First-principles data

Compound & Symmetry & System & measured & Method & Result \\
\hline
MgInAlS₄ & I4̄, no. 82 & - & - & DFT (r2SCAN) & density 2.899 g/cm^3; mean nearest-neighbour (NN) spacing 2.315 Å; lattice parameter a 5.719 Å; c-axis lattice parameter 10.31 Å; mean interatomic distance between sulfur and its 3 nearest neighbouring atoms 2.396 Å \\
Ba₂TlInBr₅Cl & P1, no. 1 & - & - & DFT (r2SCAN) & density 4.072 g/cm^3; mean nearest-neighbour (NN) spacing 3.167 Å; lattice parameter a 8.311 Å; unit cell dimension b 8.333 Å; c-axis lattice parameter 8.356 Å; mean distance between the barium site and the 6 closest atoms 3.199 Å \\
TaGa & Cmcm, no. 63 & - & - & DFT (r2SCAN) & density 12.87 g/cm^3; mean nearest-neighbour (NN) spacing 2.518 Å; lattice parameter a 3.497 Å; unit cell dimension b 9.898 Å; c-axis lattice parameter 3.738 Å; mean distance between the gallium site and the 2 closest atoms 2.419 Å \\
NaCuAl2Se4 & I-4 & - & - & hybrid DFT (HSE06) & density 3.913 g/cm^3; mean nearest-neighbour (NN) spacing 2.456 Å; lattice parameter a 5.992 Å; c-axis lattice parameter 10.79 Å; mean distance between the sodium site and the 4 closest atoms 2.754 Å \\
InGa5Bi6 & P3m1 & - & - & DFT (r2SCAN) & density 7.171 g/cm^3; mean nearest-neighbour (NN) spacing 2.762 Å; lattice parameter a 4.551 Å; c-axis lattice parameter 22.17 Å; mean distance between the bismuth site and the 4 closest atoms 2.783 Å \\
Ti₂SiC & P4/mmm, no. 123 & - & - & DFT (r2SCAN) & density 4.244 g/cm^3; mean nearest-neighbour (NN) spacing 2.362 Å; mean interatomic distance between carbon and its 6 nearest neighbouring atoms 2.369 Å; mean interatomic distance between silicon and its 6 nearest neighbouring atoms 2.369 Å \\
BaSnF₆ & Fm3̄m, no. 225 & +0.8% biaxial strain in the (001) plane & - & DFT (r2SCAN) & density 3.194 g/cm^3; mean nearest-neighbour (NN) spacing 2.051 Å; shortest Ba nearest-neighbour distance 2.581 Å; longest Ba–X distance (X = first-shell neighbor) 2.619 Å; strain along the (001) plane normal -0.134 % \\
Sn₃BiSbSe₆ & P312, no. 149 & - & - & DFT (r2SCAN) & density 5.964 g/cm^3; mean nearest-neighbour (NN) spacing 2.946 Å; lattice parameter a 7.122 Å; c-axis lattice parameter 7.357 Å; mean interatomic distance between antimony and its 6 nearest neighbouring atoms 2.913 Å; mean interatomic distance between bismuth and its 6 nearest neighbouring atoms 2.956 Å \\
La₄Pb₃SiO₄ & I4mm, no. 107 & - & - & DFT (PBEsol) & density 7.756 g/cm^3; mean nearest-neighbour (NN) spacing 2.600 Å; lattice parameter a 5.730 Å; c-axis lattice parameter 16.55 Å; mean distance between the silicon site and the 4 closest atoms 3.084 Å \\
ScInO₂ & P6₃/mmc, no. 194 & - & - & DFT (r2SCAN) & density 5.694 g/cm^3; mean nearest-neighbour (NN) spacing 2.296 Å; lattice parameter a 3.171 Å; c-axis lattice parameter 12.84 Å; mean distance between the oxygen site and the 3 closest atoms 2.124 Å \\
BaSrLa₂Au₄Sn₄ & C2/m, no. 12 & - & - & DFT (PBEsol) & density 9.004 g/cm^3; mean nearest-neighbour (NN) spacing 2.956 Å; lattice parameter a 18.38 Å; unit cell dimension b 4.792 Å; c-axis lattice parameter 8.243 Å; conventional unit-cell parameter β 116.2 ° \\
VIrO₄ & Cmmm, no. 65 & - & - & DFT (r2SCAN) & density 8.299 g/cm^3; mean nearest-neighbour (NN) spacing 1.931 Å; lattice parameter a 6.350 Å; unit cell dimension b 6.350 Å; c-axis lattice parameter 3.048 Å; mean distance between the vanadium site and the 6 closest atoms 1.934 Å \\
Si₃GeS₄Se₄ & Imm2, no. 44 & - & - & r2SCAN+D3(BJ) & density 3.317 g/cm^3; mean nearest-neighbour (NN) spacing 2.192 Å; lattice parameter a 7.065 Å; unit cell dimension b 8.476 Å; c-axis lattice parameter 10.05 Å; mean interatomic distance between silicon and its 4 nearest neighbouring atoms 2.212 Å \\
zinc-blende CdSe & F4̄3m, no. 216 & -1% biaxial strain in the (110) plane & unstrained CdSe (zincblende, F-43m): density 5.74 g/cm³ (300 K) & DFT (r2SCAN) & density 5.550 g/cm^3; mean nearest-neighbour (NN) spacing 2.647 Å; shortest Se nearest-neighbour distance 2.647 Å; longest Se–X distance (X = first-shell neighbor) 2.652 Å; strain along the (110) plane normal 1.034 % \\
TiZrCu₂ & P4mm, no. 99 & - & - & DFT (r2SCAN) & density 7.034 g/cm^3; mean nearest-neighbour (NN) spacing 2.640 Å; lattice parameter a 3.195 Å; c-axis lattice parameter 6.157 Å; mean distance between the titanium site and the 5 closest atoms 2.642 Å \\
Zr6N & P-31m & - & - & DFT (r2SCAN) & density 6.429 g/cm^3; mean nearest-neighbour (NN) spacing 2.257 Å; lattice parameter a 5.684 Å; c-axis lattice parameter 5.182 Å; average Zr-site bond length (first coordination sphere) 2.257 Å \\
MgPSe & Pmn21 & - & - & DFT (r2SCAN) & density 3.526 g/cm^3; mean nearest-neighbour (NN) spacing 2.342 Å; lattice parameter a 3.474 Å; unit cell dimension b 5.497 Å; c-axis lattice parameter 6.623 Å; mean distance between the magnesium site and the 6 closest atoms 2.702 Å \\
MoTa₂NbC₄ & P4/mmm, no. 123 & - & - & DFT (r2SCAN) & density 11.34 g/cm^3; mean nearest-neighbour (NN) spacing 2.205 Å; lattice parameter a 3.143 Å; c-axis lattice parameter 8.881 Å; mean distance between the molybdenum site and the 6 closest atoms 2.218 Å \\
Ca₄Pt₂FeNiN₂ & I4/mmm, no. 139 & - & - & DFT (r2SCAN) & density 6.558 g/cm^3; mean nearest-neighbour (NN) spacing 2.316 Å; lattice parameter a 7.013 Å; c-axis lattice parameter 7.136 Å; mean interatomic distance between nickel and its 2 nearest neighbouring atoms 1.783 Å; mean interatomic distance between iron and its 2 nearest neighbouring atoms 1.785 Å \\
Rb₂NaBaF₆ & Fm3̄m, no. 225 & - & - & DFT (r2SCAN) & density 3.664 g/cm^3; mean nearest-neighbour (NN) spacing 2.451 Å; lattice parameter a 9.310 Å; mean distance between the barium site and the 6 closest atoms 2.443 Å \\
Ta₂Ti₂Ru & I4/mmm, no. 139 & - & - & DFT (PBEsol) & density 11.46 g/cm^3; mean nearest-neighbour (NN) spacing 2.747 Å; lattice parameter a 3.134 Å; c-axis lattice parameter 16.48 Å; mean distance between the titanium site and the 8 closest atoms 2.791 Å \\
Sc6PtAl2 & P-62m & - & - & DFT (r2SCAN) & density 4.439 g/cm^3; mean nearest-neighbour (NN) spacing 2.884 Å; lattice parameter a 8.022 Å; c-axis lattice parameter 3.483 Å; average Sc-site bond length (first coordination sphere) 3.199 Å \\
Zn₄SnSb & P4/mmm, no. 123 & - & - & DFT (PBEsol) & density 6.587 g/cm^3; mean nearest-neighbour (NN) spacing 2.656 Å; lattice parameter a 4.934 Å; c-axis lattice parameter 5.198 Å; mean distance between the zinc site and the 10 closest atoms 3.031 Å \\
CuIn₃N₂S₂ & P4̄m2, no. 115 & - & - & DFT (r2SCAN) & density 5.706 g/cm^3; mean nearest-neighbour (NN) spacing 2.224 Å; lattice parameter a 3.713 Å; c-axis lattice parameter 10.56 Å; mean distance between the nitrogen site and the 4 closest atoms 2.193 Å \\